Calculated properties

## a-SiO2 (4.1 OH/nm²), reaction O-H* + O-SiHMe(OEt)* → (O)2SiHMe* + EtOH (later ligand exchange; following O-H* + SiHMe(OEt)2 → O-SiHMe(OEt)* + EtOH; the grafted Si is bonded to one O of the surface), 1.45 nm² cell
rev-vdW-DF2//r2SCAN+rVV10 results
remark: r2SCAN+rVV10 missed its lab check on barriers; one patch of a glass that a learned potential made; the reference surface relaxed to a lower form
energy barrier: 1.32 eV
back-reaction barrier from the surface-bound products: 0.86 eV

## otherwise uncovered germanium (001) surface with 2×1 periodicity, reaction AsHC(CH3)3* → AsH* + H* + CH2C(CH3)2(g) (β-hydride elimination; the group's β H atom goes to a surface Ge atom that is two bonds from its site) at the two atoms of one dimer (Ge-AsHC(CH3)3 and Ge-H), 2.56 nm² cell
HSE06-D3(BJ)//r2SCAN+rVV10 results
remark: not checked against measurements; a lower path may exist
energy barrier: 2.55 eV
reverse barrier height with respect to the products in their adsorbed state: 1.51 eV

## (0001) face of beta-Si3N4 carrying 6.0 NH2 and 6.0 NH groups per square nanometer, etch step (*N)2(*NH)SiCl + HF(g) → (*N)(*NH)SiClF + *NH (HF breaking the Si-N back bond (to *N)), 1.50 nm² cell
HSE06-D3(BJ)//r2SCAN+rVV10 with a ωB97M-V cluster correction results
remark: r2SCAN+rVV10 missed its lab check on barriers; a higher saddle may lie on the way; the saddle covers only a later part of the step
reaction barrier measured from the adsorbed initial state: 1.73 eV
TS energy relative to isolated reactants: 0.95 eV

## non-passivated silicon(111)-(2×2) bearing adatoms and rest atoms, etch step COF2(g) → COF (on 1 Si) + F (on 1 Si) (COF2 breaking its C-F bond), 1.54 nm² cell
RPBE//r2SCAN+rVV10 results
remark: not checked against measurements; a barrierless path may exist; a higher saddle may lie on the way; other bonds change too; the path starts from an adduct; the saddle covers only a later part of the step
ETS − EIS: 0.71 eV
transition state energy with respect to the separated reactants: 0.03 eV